Calculations on ErMg (111) on InSe (0001) (P6_3/mmc) with r2SCAN+rVV10 (remark: this method failed a lab check: work of separation) yield a separation work of 2.63 J/m^2. With r2SCAN+rVV10 with HSE06 band edges, we obtain for R-3m YOF(0001) on P-3m1 MgI2(0001) an Ev(YOF) - Ev(MgI2) of -0.97 eV and an Ec(YOF) - Ec(MgI2) of 1.55 eV. With r2SCAN+rVV10, we obtain for InGaN2 (010) [wurtzite (10-10)] on Si2N2O (110) a separation work of 2.09 J/m^2, a shortest distance across the interface of 1.80 Å and a dipole potential step across the interface of -0.72 eV. With r2SCAN+rVV10 with HSE06 band edges, we obtain for Ag2SiS3 (001) on a K2PtCl6 (100) substrate an Ev(Ag2SiS3) - Ev(K2PtCl6) of 1.76 eV and an Ec(Ag2SiS3) - Ec(K2PtCl6) of 1.34 eV. Calculations on CuPN2 (101) on an IrAs3 (100) substrate with r2SCAN+rVV10 with HSE06 band edges yield an Ev(CuPN2) - Ev(IrAs3) of -1.65 eV and an Ec(CuPN2) - Ec(IrAs3) of 0.91 eV. With r2SCAN with HSE06 band edges, we obtain for a ScNiGa2 contact to InP (110) (remark: this method failed its lab check) a ΦBn of 0.14 eV and a ΦBp of 1.19 eV. With r2SCAN+rVV10, we obtain for Hf3Al3C5 (0001) on PbO (100) a shortest distance across the interface of 2.95 Å and a dipole potential step across the interface of 1.32 eV. With r2SCAN, we obtain for a Ti5Sn3 contact to AlAs (001) an energy per unit interface area of 0.39 J/m^2. Calculations on Y2C3 (100) on SnO (001) with r2SCAN+rVV10 (remark: this method failed a lab check: work of separation) yield a separation work of 0.74 J/m^2. Calculations on cubic CdS (100) on a ZnAl2Te4 (100) substrate with r2SCAN+rVV10 with HSE06 band edges yield an Ev(CdS) - Ev(ZnAl2Te4) of -1.13 eV and an Ec(CdS) - Ec(ZnAl2Te4) of -1.21 eV. Calculations on Ta(110) on HfO2(001) (tetragonal zirconia structure) with r2SCAN+rVV10 (remark: this method failed a lab check: a work of adhesion's change between two substrates) yield an ideal work of separation (W_sep) of 2.42 J/m^2, a work of adhesion (capped at twice the metal surface energy) of 2.42 J/m^2 and an angle of contact of 99 degrees. Calculations on a Mo3Si contact to Ga2AsSb (001) with r2SCAN with HSE06 band edges (remark: this method failed a lab check: a barrier's change between two contacts on one III–V crystal; this method failed a lab check: a barrier's change between two nitrides or other such compounds on Si or Ge) yield a ΦBn of 0.10 eV and a ΦBp of 0.31 eV.